Calculated properties

Crystal, Symmetry, Theory, r2SCAN high-frequency relative permittivity, expt.
BiZn2VO6, Pnma, r2SCAN, 4.52, -
chalcopyrite copper aluminum telluride, -, r2SCAN, 8.57, -
Zn2SiO5, Imm2, r2SCAN, 2.75, -
MgZn2BeO4, I-42m, r2SCAN, 3.50, -
LiSi2N3, Cmc21, r2SCAN, 4.02, -
olivine-type CaYGaO4, Pnma, r2SCAN, 3.42, -
Lu3SbO7, Cmcm, r2SCAN, 4.01, -
La4Au2O9, Pbcn, r2SCAN, 4.83, -
In2Ti2O7, C2/m, r2SCAN, 4.18, -
ZnCl2, I-42d, r2SCAN, 2.84, -
CaMg2F6, C2/m, r2SCAN, 1.93, -
luzonite-type In0.25Ga0.75P, P-43m, r2SCAN, 9.54, -
Mg2Si2As3P, C2, r2SCAN, 8.46, -
alpha-mercuric sulfide, -, r2SCAN, 7.63, "electronic permittivity 7.9 (α, along c)"
Sr2Hf7O16, R-3, r2SCAN, 4.23, -
zincblende magnesium sulphide, -, r2SCAN, 3.77, "MgS (rock-salt, Fm-3m): electronic permittivity 5.11"
Ca5Ga6O14, Cmc21, r2SCAN, 3.22, -
tetrasodium orthosilicate, P-1, r2SCAN, 2.38, -
Rb2CdO2, Pbcn, r2SCAN, 3.43, -
Tl8S3Cl2, C2/m, r2SCAN, 8.27, -
ordered Cd0.2Zn0.8O, P3m1, r2SCAN, 5.54, -
NaY(SeO3)2, R3, r2SCAN, 3.34, -
Si2Se, Cmcm, r2SCAN, 7.88, -
perovskite calcium zirconium sulfide, Pnma, r2SCAN, 8.23, -